* Mn3BaGe2 [P6_3/mmc]: DFT (r2SCAN) mean atoms-in-molecules (AIM) charge on Ba 1.23 e, mean atoms-in-molecules (AIM) charge on Mn 0.41 e, mean atoms-in-molecules (AIM) charge on Ge -1.23 e
* HfLi2Rb2S4 [C2/m]: DFT (r2SCAN) mean atoms-in-molecules (AIM) charge on Rb 0.81 e, mean atoms-in-molecules (AIM) charge on Li 0.87 e, mean atoms-in-molecules (AIM) charge on Hf 2.29 e, mean atoms-in-molecules (AIM) charge on S -1.41 e
* UCe2Li3Se6 [C2/m]: DFT (r2SCAN) mean atoms-in-molecules (AIM) charge on Li 0.91 e, mean atoms-in-molecules (AIM) charge on Ce 1.77 e, mean atoms-in-molecules (AIM) charge on U 1.85 e, mean atoms-in-molecules (AIM) charge on Se -1.36 e
* AcGaS3 [C2/m]: r2SCAN+rVV10 mean atoms-in-molecules (AIM) charge on Ga 1.32 e, mean atoms-in-molecules (AIM) charge on Ac 2.13 e, mean atoms-in-molecules (AIM) charge on S -1.15 e
* NbTl2KO4 [Pmn2_1]: r2SCAN+rVV10 mean atoms-in-molecules (AIM) charge on K 0.85 e, mean atoms-in-molecules (AIM) charge on Tl 0.69 e, mean atoms-in-molecules (AIM) charge on Nb 2.64 e, mean atoms-in-molecules (AIM) charge on O -1.22 e
* RuMgSb [P4/nmm]: DFT (r2SCAN) mean atoms-in-molecules (AIM) charge on Mg 1.58 e, mean atoms-in-molecules (AIM) charge on Ru -1.01 e, mean atoms-in-molecules (AIM) charge on Sb -0.57 e
* AuYGeTe3 [Cmcm]: r2SCAN+rVV10 mean atoms-in-molecules (AIM) charge on Y 1.81 e, mean atoms-in-molecules (AIM) charge on Au -0.55 e, mean atoms-in-molecules (AIM) charge on Ge 0.50 e, mean atoms-in-molecules (AIM) charge on Te -0.59 e
* CrAlCe3S7 [P6_3]: DFT (r2SCAN) mean atoms-in-molecules (AIM) charge on Ce 1.91 e, mean atoms-in-molecules (AIM) charge on Al 2.35 e, mean atoms-in-molecules (AIM) charge on Cr 1.20 e, mean atoms-in-molecules (AIM) charge on S -1.33 e
* Ga5Zn2Mg4 [P2/m]: DFT (r2SCAN) mean atoms-in-molecules (AIM) charge on Mg 1.55 e, mean atoms-in-molecules (AIM) charge on Zn -0.85 e, mean atoms-in-molecules (AIM) charge on Ga -0.90 e
* BaCrO4 [Pnma]: DFT (r2SCAN) mean atoms-in-molecules (AIM) charge on Ba 1.71 e, mean atoms-in-molecules (AIM) charge on Cr 2.17 e, mean atoms-in-molecules (AIM) charge on O -0.97 e
* difluorochloronium hexafluoroarsenate [C2/c]: r2SCAN+rVV10 mean atoms-in-molecules (AIM) charge on As 3.26 e, mean atoms-in-molecules (AIM) charge on Cl 1.49 e, mean atoms-in-molecules (AIM) charge on F -0.59 e
* CaAu3Zn2 [Cmcm]: DFT (r2SCAN) mean atoms-in-molecules (AIM) charge on Ca 1.51 e, mean atoms-in-molecules (AIM) charge on Au -0.76 e, mean atoms-in-molecules (AIM) charge on Zn 0.39 e
* Al2Hf [I4_1/amd]: DFT (r2SCAN) mean atoms-in-molecules (AIM) charge on Hf 0.75 e, mean atoms-in-molecules (AIM) charge on Al -0.37 e
* AuCu3Ca2As4 [P-4m2]: DFT (r2SCAN) mean atoms-in-molecules (AIM) charge on Ca 1.46 e, mean atoms-in-molecules (AIM) charge on Cu 0.07 e, mean atoms-in-molecules (AIM) charge on Au -0.51 e, mean atoms-in-molecules (AIM) charge on As -0.65 e
* Pt7InGe2Bi2 [I4/mmm]: DFT (r2SCAN) mean atoms-in-molecules (AIM) charge on Pt -0.57 e, mean atoms-in-molecules (AIM) charge on In 1.14 e, mean atoms-in-molecules (AIM) charge on Ge 0.71 e, mean atoms-in-molecules (AIM) charge on Bi 0.71 e
* CrLaTe3 [Pnma]: r2SCAN+rVV10 mean atoms-in-molecules (AIM) charge on La 1.71 e, mean atoms-in-molecules (AIM) charge on Cr 1.00 e, mean atoms-in-molecules (AIM) charge on Te -0.90 e
* Na3SeF [Pm-3m]: DFT (r2SCAN) mean atoms-in-molecules (AIM) charge on Na 0.85 e, mean atoms-in-molecules (AIM) charge on Se -1.64 e, mean atoms-in-molecules (AIM) charge on F -0.92 e
* NiZrAs [P6_3/mmc]: DFT (r2SCAN) mean atoms-in-molecules (AIM) charge on Zr 1.67 e, mean atoms-in-molecules (AIM) charge on Ni -0.61 e, mean atoms-in-molecules (AIM) charge on As -1.06 e
* C15H20Cl2NRh [P21/m]: r2SCAN+rVV10 mean atoms-in-molecules (AIM) charge on N -1.29 e, mean atoms-in-molecules (AIM) charge on H 0.06 e, mean atoms-in-molecules (AIM) charge on Rh 0.81 e, mean atoms-in-molecules (AIM) charge on C 0.04 e, mean atoms-in-molecules (AIM) charge on Cl -0.63 e
* iron diantimonide [I4/mcm]: DFT (r2SCAN) mean atoms-in-molecules (AIM) charge on Fe 0.29 e, mean atoms-in-molecules (AIM) charge on Sb -0.14 e
* Ca13Rh2 [P-1]: DFT (r2SCAN) mean atoms-in-molecules (AIM) charge on Ca 0.64 e, mean atoms-in-molecules (AIM) charge on Rh -3.84 e
* Al3Pb5F19 [I4cm]: DFT (r2SCAN) mean atoms-in-molecules (AIM) charge on Pb 1.65 e, mean atoms-in-molecules (AIM) charge on Al 2.64 e, mean atoms-in-molecules (AIM) charge on F -0.85 e
* V2ThO6 [C2/m]: r2SCAN+U mean atoms-in-molecules (AIM) charge on Th 2.89 e, mean atoms-in-molecules (AIM) charge on V 2.22 e, mean atoms-in-molecules (AIM) charge on O -1.22 e
* AgCaSeF [P4/nmm]: DFT (r2SCAN) mean atoms-in-molecules (AIM) charge on Ag 0.25 e, mean atoms-in-molecules (AIM) charge on Ca 1.62 e, mean atoms-in-molecules (AIM) charge on Se -1.01 e, mean atoms-in-molecules (AIM) charge on F -0.86 e